{"formula": "one excess Rh atom in organosilicate low-k dielectric (SiCOH) with 1/4 of bridges as CH₂", "case": "charge 0, mean over cells' lowest sites", "xc": "r²SCAN", "remark": "the glass is a bond-switching model", "net Bader charge of Rh [e]": -0.01, "N↑ − N↓ [Bohr magnetons]": 1}
{"formula": "added rhodium atom in amorphous SiO₂ of normal density made by bond switching", "case": "charge +2, mean over cells' lowest sites", "xc": "r²SCAN", "remark": "the glass is a bond-switching model", "net Bader charge of Rh [e]": 1.13, "N↑ − N↓ [Bohr magnetons]": 1}
{"formula": "NbAl₃", "sg": "I4/mmm", "case": "point defect Rh_Nb", "xc": "r²SCAN", "Rh Bader charge [e]": -2.38, "atomic magnetic moment of rhodium [Bohr magnetons]": 0, "Ω_rel [Å^3]": -4.0, "nearest Rh–Al separation [Å]": 2.51}
{"formula": "W", "sg": "Pm-3n", "case": "interstitial Rh", "xc": "r²SCAN", "Rh Bader charge [e]": -1.19, "atomic magnetic moment of rhodium [Bohr magnetons]": 0, "Ω_rel [Å^3]": 21.3, "nearest Rh–W separation [Å]": 2.31}
{"formula": "Ta5N6", "sg": "P63/mcm", "case": "Rh on Ta's site, the lowest of the inequivalent sites", "xc": "r²SCAN", "Rh Bader charge [e]": 0.67, "atomic magnetic moment of rhodium [Bohr magnetons]": 1.25, "Ω_rel [Å^3]": 2.3, "nearest Rh–N separation [Å]": 2.23, "nearest Rh–Ta separation [Å]": 2.78}
{"formula": "IrAl", "sg": "Pm-3m", "case": "vacancy-mediated rhodium diffusion, on Al's site, paired with a vacancy of Al", "xc": "r²SCAN", "net Bader charge of the Rh atom in the transition state [e]": -1.96, "transition-state rhodium magnetic moment [Bohr magnetons]": 0, "relaxation volume ΔV_rel at the transition state [Å^3]": 2.9, "shortest Rh-Al interatomic distance at the saddle point [Å]": 2.29, "shortest Rh-Ir interatomic distance at the saddle point [Å]": 2.60}
{"formula": "amorphous Al₂SiO₅ with one added Rh atom", "case": "charge +1, mean over cells' lowest sites", "xc": "r²SCAN", "remark": "a learned potential made the glass", "net Bader charge of Rh [e]": 0.59, "N↑ − N↓ [Bohr magnetons]": 1}
{"formula": "ZrN", "sg": "Fm-3m", "case": "rhodium hopping between interstitial positions", "xc": "r²SCAN", "Bader charge of Rh in the lowest-energy configuration [e]": -1.32, "Rh magnetic moment in the lowest-energy configuration [Bohr magnetons]": 0, "relaxation volume Ω_rel of the lowest-energy state [Å^3]": 24.6, "d_min(Rh-N) in the lowest-energy configuration [Å]": 1.97, "d_min(Rh-Zr) in the lowest-energy configuration [Å]": 2.40}
{"formula": "MoC", "sg": "P-6m2", "case": "vacancy-mediated rhodium diffusion, on C's site, paired with a vacancy of C", "xc": "r²SCAN", "net Bader charge of the Rh atom in the transition state [e]": -0.38, "transition-state rhodium magnetic moment [Bohr magnetons]": 0, "relaxation volume ΔV_rel at the transition state [Å^3]": 14.4, "shortest Rh-C interatomic distance at the saddle point [Å]": 2.11, "shortest Rh-Mo interatomic distance at the saddle point [Å]": 2.24}